Calculated properties

When cubic Ge1 Li1 Pd1 Y1 in F4̄3m is calculated with GW (G₀W₀@r2SCAN), the calculated band gap is 0.78 eV.
We ran r2SCAN+SOC on rhombohedral Ba1 Cu3 Si1 in R3m and found that its volume is 19.5 Å³ per atom.
We ran r2SCAN+rVV10 on tetragonal Fe1 Nb1 O6 Pb2 in P4/mmm and found that its net moment is 0.48 μB per atom.
When Sc2S2Se in Immm is calculated with LDA, the bulk modulus is 63 GPa.
We ran vdW-DF-cx on tetragonal Ge1 Nb1 Ni1 in I4/mmm and found that its density of states within about 0.2 eV of the Fermi level is 0.694 states/eV per atom.
When orthorhombic Cl4 Cs1 K3 in Cmmm (under biaxial strain of +4.5% in the (010) plane, other dimensions fixed) is calculated with PET-OMAD-S (machine-learned potential), the energy relative to the unstrained cell is 15.37 meV/atom and the mean in-plane stress, positive in tension is 1.381 GPa.
We ran LDA on tetragonal Sc2 Se3 Te1 in P4̄m2 and found that its lowest optical phonon at the zone centre (negative if imaginary) is 71.64 cm⁻¹.
We ran optB86b-vdW on ZrTiSn2C4 in P3m1 and found that its calculated band gap is 1.14 eV.